{"formula": "CSi₃", "sg": "R3m", "xc": "DFT (r2SCAN)", "theoretical band gap Eg [eV]": 0.00}
{"formula": "Ge₂SnS₃Se₃", "sg": "P3m1", "xc": "rVV10", "theoretical band gap Eg [eV]": 0.00}